First-principles data

rigid-ion Morse (force field) gives BaSrTi2O6 (BST50) (Fm-3m, no. 225) (+3.38% shear strain between [001] and [110]) a strain-induced change in total energy of 5.704 meV atom⁻¹ and a τ_shear of 4.340 GPa.
PW91 gives cubic zinc sulphide (-1% uniaxial strain along [111]) a strain-induced change in total energy of 0.601 meV atom⁻¹ and an applied uniaxial stress (σ > 0 for tension) of -1.002 GPa.
r2SCAN predicts that InTe (indium monotelluride) (I4/mcm, no. 140) (+3% biaxial strain in the (001) plane) has a strain-induced change in total energy of 7.372 meV atom⁻¹ and a mean biaxial stress (tension positive) of 1.114 GPa.
SevenNet-l3i5 (machine-learned potential) predicts that Ta3WN4 (Imm2) (+2% biaxial strain in the (010) plane, other dimensions held) has a strain-induced change in total energy of 20.12 meV atom⁻¹ and a mean biaxial stress (tension positive) of 14.55 GPa.